DFT results

Within EAM (force field), ZrAu3 (No. 59) (remark: doubtful: it relaxed to a cell whose proportions differ from the given one's by over 8%) is found to have a polycrystalline shear modulus in the Voigt-Reuss-Hill approximation of 18.52 GPa, a VRH-averaged elastic modulus E of 53.21 GPa, a ν_H of 0.436, a polycrystalline P-wave velocity of 3.332 km s⁻¹, an isotropic aggregate V_S of 1.121 km s⁻¹ and a Debye temperature from elastic constants of 141.8 K.
Within MACE-MPA-0 (machine-learned potential), LaAg7O12 (No. 204) is found to have a polycrystalline shear modulus in the Voigt-Reuss-Hill approximation of 34.03 GPa, a VRH-averaged elastic modulus E of 93.70 GPa, an elastic stiffness coefficient c11 of 168.2 GPa, an elastic stiffness coefficient c12 of 106.0 GPa, an elastic stiffness coefficient c44 of 36.12 GPa and a ν_H of 0.377.
Within PET-OMat-S (machine-learned potential), La2Ir3RhGe4 (P-4m2) is found to have a polycrystalline shear modulus in the Voigt-Reuss-Hill approximation of 46.91 GPa, a VRH-averaged elastic modulus E of 126.6 GPa, an elastic stiffness coefficient c11 of 193.0 GPa, an elastic stiffness coefficient c12 of 104.7 GPa, an elastic stiffness coefficient c13 of 114.8 GPa and an elastic stiffness coefficient c33 of 205.0 GPa.
Sr2PtCd (No. 160) was studied in PET-MAD-S 1.6 (machine-learned potential), where its polycrystalline shear modulus in the Voigt-Reuss-Hill approximation equals 11.74 GPa, its VRH-averaged elastic modulus E equals 31.67 GPa, its elastic stiffness coefficient c11 equals 63.64 GPa, its elastic stiffness coefficient c12 equals 47.64 GPa, its elastic stiffness coefficient c13 equals 17.68 GPa and its elastic stiffness coefficient c33 equals 41.60 GPa.